DFT results

Calculations on an In atom (bonded to 6 O; to 5 O without the defect; 2.59 Å from the defect) at interstitial H (charge -1; as a hydroxyl; nearest metals Zn at 2.4 Å, Zn at 2.4 Å, In at 2.5 Å, Ga at 2.6 Å and In at 2.6 Å) in a-InGaZnO₄ obtained at a quenching rate of 270 K ps⁻¹ with DFT-r2SCAN (remark: such values missed their lab check, which had only other elements; a learned potential made the glass; metals trap two of the electrons, and in HSE06 such forms are almost never as stable as charge +1; the sign means little, as η is near 1) yield a ¹¹⁵In NMR quadrupolar coupling parameter C_Q of -132 MHz and an electric field gradient asymmetry parameter of 0.98.